DFT-LDA predicts that FePtNi2 [Pmmm] (biaxial ε∥ = +2.4%, (001) plane) has a unit-cell edge length a of 2.644 angstrom, a unit-cell parameter b of 3.557 angstrom, a lattice parameter c of 5.066 angstrom, a ρ_calc of 12.84 g cm⁻³, a nearest-neighbor distance averaged over all atoms of 2.461 angstrom and a min. Pt–1NN distance of 2.533 angstrom.

hybrid DFT (HSE06) gives HfSnO4 [P-4m2] (at 15 GPa) a calculated band gap of 3.66 eV.